Calculated properties

| formula | space group | case | theory | remark | result |
|---|---|---|---|---|---|
| La$_2$MgZnTe$_5$ | Cmc2$_1$ | vacancy on the Zn sublattice | r2SCAN+rVV10 with HSE06 band edges | further charges may be stable | transition level above valence band (+2/0) 0.04 eV; transition level below conduction band (+2/0) 1.33 eV; transition level above valence band (0/-2) 0.49 eV; transition level below conduction band (0/-2) 0.88 eV |
| Sr$_4$Pd$_5$P$_5$ (010) surface | Cmcm | Pd termination above P | r2SCAN | - | outer atoms move out from slab middle (Pd) -0.29 Å |
| ordered CdGe$_{0.5}$Si$_{0.5}$As$_2$ | I$\bar{4}$ | vacancy on the Si sublattice, at the chemical potential limit most favorable to the defect | r2SCAN+rVV10 with HSE06 band edges | further charges may be stable | formation energy with Fermi level at valence band top (charge -4) 5.68 eV |
| perovskite SrIrO$_3$ (001) surface | - | half a plane of Sr$_2$Ir$_2$ termination above O | r2SCAN | - | tensile surface stress averaged over directions 0.3 N/m |
| Cu$_2$ZnGeTe$_4$ (001) surface | I$\bar{4}$ | half a plane of CuZn termination above 2 Te | r2SCAN+rVV10 | - | mean surface energy 0.69 J/m²; mean tensile surface stress averaged over directions 0.4 N/m |
| Mg$_2$ZnMoN$_4$ (101) surface | I$\bar{4}$2m | half a plane of Zn termination above N, from the bulk band edges | r2SCAN | - | ionization potential 5.0 eV |
| NaDySe2 | R-3m | self-trapped hole | r2SCAN+rVV10 | no self-trapped carrier was found | trapping energy 0.00 eV |
| Ge3Sb2O9 | P63/m | - | r2SCAN+rVV10 | - | layer ionisation energy 6.65 eV; layer electron affinity 1.88 eV; layer thickness between outermost nuclei 4.81 Å; layer strain when freed 1.3 %; layer spacing in the crystal 4.77 Å; shortest contact between layers 2.76 Å |